DFT results

Ga7InSe8, 2D sheet by DFT-PBEsol → orientationally averaged effective hole mass (harmonic average) 3.243 m0
CaMg3Se4 [Pm-3m] by DFT-r2SCAN → transverse wave speed cT in a polycrystalline solid 3.240 km s⁻¹, θD from elastic constants 380.6 K
(100) BOW4 surface [I-4m2], 4.4 Å film by DFT-PBE → surface formation energy 1.85 J/m2
HfN2W [P-6m2] by PET-OMAD-S (machine-learned potential) → volume 12.4 Å3/atom
(010) CoSiTi surface [Pnma], 5.5 Å film by DFT (LDA) → average DOS within approximately ±0.2 eV of the Fermi level 0.769 states/eV per atom
GeSe2 (germanium diselenide) [I-42d], (110) slab, 8.6 Å film by DFT-PBE → surface formation energy 0.40 J/m2
LiCu2VS4 [P-42m] by DFT-PBEsol → K0 28 GPa
Nb2O8TaW [Cmm2], point defect Sb_Nb (site 2 of 2), 25% Sb by DFT-r2SCAN → average DOS within approximately ±0.4 eV of the Fermi level 0.331 states/eV per atom
zinc-blende AlAs [F-43m], (110) surface, 12.0 Å film by DFT-PBEsol → surface formation energy 0.81 J/m2
L12 Fe3Ni by DFT-PBE → magnetization M 2.07 μ_B/atom
C54 titanium disilicide, point defect As_Si, under +2.4% of biaxial strain in the (001) plane, 1 in 24 by DFT (LDA) (remark: doubtful: it includes the strain energy of another functional's geometry) → substitutional energy -0.32 eV
InO6Sc2Y [R3] by DFT-r2SCAN → volume 12.6 Å3/atom
(001) gamma-lithium aluminate surface, 4.7 Å film by PBE+D3(BJ) → ionisation energy 6.06 eV
(110) CdO2Zn surface [P4/mmm], 4.5 Å film by DFT-r2SCAN → surface formation energy 0.65 J/m2
(11-20) CdTe2Zn surface [P3m1], 4.4 Å film by PBE0@PBE → ionisation energy 6.50 eV
AsGa4In4P7 [Pm] by DFT-r2SCAN → computed electronic band gap 1.32 eV
Au2Cu3 [C2/m] by PET-OMat-S (machine-learned potential) → shear modulus (VRH average) 27.10 GPa, Young's modulus E in the Hill approximation 76.26 GPa
SSe3Sn2, 2D sheet by HSE03 (remark: doubtful) → electron affinity 5.22 eV
(11-20) CSc2Se surface [R3m], 11.4 Å film by DFT-PBE → mean nearest-neighbour (NN) spacing 2.250 Å, extent of the slab's atomic coordinates along the surface normal 9.510 Å, minimum distance between any two atoms 2.047 Å
BiSbSe2Te, 2D sheet by DFT-PBEsol → cell length a 4.127 Å, lattice constant b 7.165 Å, vertical height h between the lowest and highest atoms 7.216 Å
(001) MnP-type palladium monosilicide surface [Pnma], 12.4 Å film by DFT-PBE → vacuum work function 4.60 eV
MoRb4S4 [P-43m] by DFT-PBE → orientationally averaged effective hole mass (harmonic average) 2.420 m0, highest spin moment of any atom 1.394 μB
(100) N4Nb3Ta surface [Imm2], 7.4 Å film by DFT-PBEsol → mean nearest-neighbour (NN) spacing 2.091 Å, extent of the slab's atomic coordinates along the surface normal 5.876 Å, minimum distance between any two atoms 1.991 Å
MoSe4W [P-6m2], neutral point defect Se_W, 24-atom cell, from the pure elements by MACE-MPA-0+D3(BJ) (machine-learned potential) → formation energy E_f 3.61 eV
Hf2GeSi3N8 [Pm] by MACE-MPA-0 (machine-learned potential) → volume 12.7 Å3/atom
Br5ClCs2Te [I4mm] by DFT-PBEsol → static k value 8.6
vacancy-ordered double perovskite cesium zirconium chloride by DFT-r2SCAN → heat of formation -2.33 eV atom⁻¹; vs lab value: formation enthalpy = -1992 kJ/mol, or -2.294 eV/atom (298 K)
Al2GaInN8Sc4 [P2/m], point defect Ge_Al, 1 in 4 by DFT-PBEsol → substitutional energy 3.07 eV
(11-20) Pb2SeTe surface [R-3m], 6.6 Å film by DFT-PBE (remark: doubtful: it includes the strain energy of another functional's geometry) → surface formation energy 0.42 J/m2
AlNbO4 (aluminum niobate) [Cmmm] by DFT-PBE → cell length a 6.431 Å, lattice constant b 6.581 Å, c-axis length 2.996 Å, mass density 4.816 g/cm3, mean nearest-neighbour (NN) spacing 1.958 Å, mean interatomic distance between niobium and its 6 nearest neighbouring atoms 1.991 Å
(010) AlAs3Ga2 surface [Imm2], 18.3 Å film by PBE+D3 → electron affinity 4.10 eV
S4TiZr [P-3m1], neutral point defect S_i, 24-atom cell by r2SCAN+D3(BJ)-ATM (remark: doubtful) → total spin moment per cell 0.248 μB, highest spin moment of any atom 0.042 μB